When Li₈S₃O [Pm3̄m, cubic] (under biaxial strain of +0.75% in the (001) plane) is calculated with DFT-PBE, the average electron effective mass is 0.47 m₀.
We ran DFT-PBEsol on ZnSnPBi [I212121] and found that its softest optical mode frequency at q = 0 (negative if unstable) is 43.73 cm-1.
When Zn₂MgO₃ [Cmc2₁, orthorhombic] (+3% (001) biaxial strain, out-of-plane dimension fixed) is calculated with PET-MAD-S 1.6 (machine-learned potential), the energy difference ΔE with respect to the unstrained lattice is 19.74 meV atom⁻¹ and the average of the two in-plane principal stresses (tension taken as positive) is 8.434 GPa.
We ran PET-OMat-S (machine-learned potential) on TiTa6 [R-3] (+2.25% biaxial strain in the (0001) plane) and found that its energy difference ΔE with respect to the unstrained lattice is 9.865 meV atom⁻¹ and its average of the two in-plane principal stresses (tension taken as positive) is 4.033 GPa.
We ran optB86b-vdW on SnSi₇C₈ [Pm, monoclinic] (remark: doubtful: it includes the strain energy of another functional's geometry) and found that its enthalpy of formation is -0.09 eV atom⁻¹.
When ZnCaO₂ [P3m1, trigonal] is calculated with HSE06@PBE, the calculated bandgap is 3.27 eV.
When Ge₂Bi₂Te₅ [Cm, monoclinic] is calculated with PET-OMAD-S (machine-learned potential), the mean atomic volume is 31.3 A^3/atom.
We ran DFT-PBEsol on ZnRuAs2 [R3m] and found that its DOS within ~0.2 eV of EF is 0.741 states/eV per atom and its mean carrier speed at the Fermi energy is 3.751 10⁵ m/s.
When BaSrCoNiO5 [Pmmm] (at 8 GPa) is calculated with DFT-r2SCAN, the total magnetic moment per atom is 0.49 μB/atom.
When NiPtCoFe [Pmmm, orthorhombic] (under biaxial strain of +0.8% in the (010) plane) is calculated with DFT (LDA), the DOS within ~0.2 eV of EF is 0.798 states/eV per atom, the mean carrier speed at the Fermi energy is 3.447 10⁵ m/s, the electron spin polarization in an energy window around EF is -35.36 % and the maximum spin magnetic moment on a single atom is 2.743 Bohr magnetons.
When RbCsFCl [P4mm, tetragonal] is calculated with SevenNet-l3i5 (machine-learned potential), the softest optical mode frequency at q = 0 (negative if unstable) is 18.21 cm-1.
We ran DFT-PBEsol on a nanosheet of MoCl₃ (ε_biax = +1.2% in plane) and found that its E_vac − E_CBM is 4.84 eV.
We ran MACE-MPA-0 (machine-learned potential) on Sn4SiGe5 [Imm2] (+3% uniaxial strain along [010]) and found that its energy difference ΔE with respect to the unstrained lattice is 4.127 meV atom⁻¹ and its uniaxial stress (+ tensile, − compressive) is 1.561 GPa.
We ran PBE+D3(BJ) on Pt₂SSe₃ [P3m1, trigonal] (uniaxial strain ∥ [112̄0]: +2.4%, transverse dimensions constant) and found that its mean distance to the closest neighbouring atom is 2.488 angstrom, its smallest first-neighbour distance of platinum is 2.441 angstrom and its distance from platinum to the furthest atom in its first coordination sphere is 2.534 angstrom.
We ran DFT (LDA) on Pb3TiF10 [Pmmm] and found that its directionally averaged hole effective mass (harmonic mean) is 1.370 m₀.
We ran DFT-r2SCAN on K2CO3 [P63/mmc] (remark: doubtful) and found that its directionally averaged hole effective mass (harmonic mean) is 3.257 m₀.
When CuCrHfSe4 [P2/m] (+1% uniaxial strain along [001]) is calculated with DFT-PBEsol, the a-axis lattice constant is 6.205 angstrom, the unit-cell edge length b is 3.667 angstrom, the c is 12.03 angstrom, the calculated density is 7.397 g/cm^3, the mean distance to the closest neighbouring atom is 2.535 angstrom and the smallest first-neighbour distance of copper is 2.479 angstrom.
When InCuO [Cmme] is calculated with DFT-r2SCAN, the DOS within ~0.4 eV of EF is 0.118 states/eV per atom.
We ran DFT-r2SCAN on PbSiGe₂ [Cm, monoclinic] (P1 ordering, 50% unlike pairs) and found that its enthalpy of formation is 0.22 eV atom⁻¹.
When Ni₃O₄ spinel (+1.2% shear deformation between [001] and [110]) is calculated with DFT-PBEsol, the DOS within ~0.4 eV of EF is 0.632 states/eV per atom, the energy difference ΔE with respect to the unstrained lattice is 0.275 meV atom⁻¹ and the shear component of the stress tensor is 0.795 GPa.
We ran DFT-PBE on rhombohedral AlBiO₃ and found that its softest optical mode frequency at q = 0 (negative if unstable) is 77.06 cm-1.
We ran SevenNet-l3i5 (machine-learned potential) on HgCd₂F₆ [Immm, orthorhombic] (under biaxial strain of +1% in the (100) plane) and found that its mean atomic volume is 14.3 A^3/atom.
When Ga3AlAs4 [P3m1] (+1.2% uniaxial strain along [0001]) is calculated with DFT-PBEsol, the softest optical mode frequency at q = 0 (negative if unstable) is 47.78 cm-1.
When MnCrY₂O₆ [P6̄m2, hexagonal] is calculated with DFT-PBE, the total magnetic moment per atom is 0.70 μB/atom.